With vdW-DF-cx, we obtain for the (010) thallium(III) fluoride surface (Pnma) (10.6 Å thin film) an ionization potential of 9.47 eV.